We ran MACE-MPA-0 (machine-learned potential) on a (11-20)-oriented HfN$_2$W surface [No. 187] (slab thickness = 8.8 Å) and found that its surface energy is 1.15 J/m2. When a (110)-oriented rock-salt tantalum carbide surface (slab thickness = 11.1 Å) is calculated with DFT-PBE, the surface energy is 3.22 J/m2. In the lab, TaC (phase not stated) shows a mean surface energy of 1.29 J/m² (1373 K). We ran Buckingham (force field) on the (100) face of titanium dioxide(B) (slab thickness = 11.6 Å) (remark: doubtful: a label or description may not fit the structure that was computed) and found that its surface energy is 1.78 J/m2. In the lab, TiO2 (rutile, P42/mnm) shows a mean surface energy of 2.2 J/m² (calorimetry). When the (110) surface of InGaAlP3 [C2221] (15.9 Å film) is calculated with DFT-PBE (remark: doubtful: it includes the strain energy of another functional's geometry), the surface energy is 1.27 J/m2. We ran DFT-PBE on a (0001)-oriented AgLi$_2$P surface [No. 194] (slab thickness = 11.5 Å) and found that its surface energy is 0.45 J/m2. When the (110) surface of zinc-blende GaP [F-43m] (3.8 Å film) is calculated with MACE-MPA-0 (machine-learned potential), the surface energy is 0.67 J/m2. In experiments on it, the surface energy is 1.5 J/m² (single crystal, (110) face, indentation bend fracture). When the (010) surface of Fe5Co [Cmmm] (17.9 Å film) is calculated with PET-OMat-S (machine-learned potential), the surface energy is 2.54 J/m2. When a (110)-oriented Ru$_2$ScTa surface [No. 225] (slab thickness = 11.1 Å) is calculated with r²SCAN+SOC (remark: doubtful: it includes the strain energy of another functional's geometry), the surface energy is 2.57 J/m2. We ran DFT-PBE on a (100)-oriented MnP-type ruthenium monophosphide surface (slab thickness = 11.0 Å) (remark: doubtful: it includes the strain energy of another functional's geometry) and found that its surface energy is 2.23 J/m2. We ran DFT-r2SCAN on a (010)-oriented CNNbTa surface [No. 25] (slab thickness = 11.0 Å) (remark: doubtful: it includes the strain energy of another functional's geometry) and found that its surface energy is 1.38 J/m2. We ran PET-OMat-S (machine-learned potential) on the (10-10) surface of Ta2NbN3 [P-62m] (9.0 Å film) and found that its surface energy is 2.81 J/m2. When the (001) face of magnesium tantalate (MgTa$_2$O$_6$) [No. 136] (slab thickness = 4.6 Å) is calculated with PET-MAD-S 1.6 (machine-learned potential), the surface energy is 2.87 J/m2. When a (100)-oriented AsPRu surface [No. 31] (slab thickness = 7.3 Å) is calculated with DFT (LDA) (remark: doubtful: it includes the strain energy of another functional's geometry), the surface energy is 1.95 J/m2. When a (100)-oriented cotunnite-type calcium hydride surface [No. 62] (slab thickness = 14.8 Å) is calculated with PET-OMat-S+D3(BJ) (machine-learned potential), the surface energy is 0.79 J/m2. We ran DFT-PBE on the (001) face of zabuyelite (lithium carbonate) (slab thickness = 8.7 Å) and found that its surface energy is 0.17 J/m2. When a (010)-oriented CdMg$_3$O$_4$ surface [No. 8] (slab thickness = 6.7 Å) is calculated with DFT-PBE, the surface energy is 1.08 J/m2. When a (11-20)-oriented CdMnSSe surface [No. 160] (slab thickness = 3.8 Å) is calculated with SevenNet-l3i5 (machine-learned potential) (remark: not the ground state), the surface energy is 0.15 J/m2. We ran CHGNet 0.3.0 (machine-learned potential) on a (100)-oriented O$_6$SnSr$_2$Ti surface [No. 87] (slab thickness = 5.6 Å) and found that its surface energy is 0.72 J/m2. When the (10-10) surface of Hf2TaC3 [P-3m1] (5.6 Å film) is calculated with SevenNet-l3i5 (machine-learned potential), the surface energy is 3.41 J/m2. When the (11-20) surface of Al2PSb [R3m] (8.3 Å film) is calculated with DFT-PBE, the surface energy is 0.53 J/m2. We ran DFT-r2SCAN on a (100)-oriented AsCrP surface [No. 12] (slab thickness = 14.6 Å) (remark: doubtful: it includes the strain energy of another functional's geometry) and found that its surface energy is 1.29 J/m2. We ran DFT-PBE on a (110)-oriented zinc-blende aluminum nitride surface (slab thickness = 6.2 Å) and found that its surface energy is 2.20 J/m2. When a (010)-oriented Pt$_2$YZr surface [No. 38] (slab thickness = 3.5 Å) is calculated with MACE-MPA-0 (machine-learned potential), the surface energy is 1.20 J/m2. We ran vdW-DF-cx on a (11-20)-oriented AlAsGa$_2$Sb$_2$ surface [No. 156] (slab thickness = 8.6 Å) (remark: doubtful: it includes the strain energy of another functional's geometry) and found that its surface energy is 0.64 J/m2.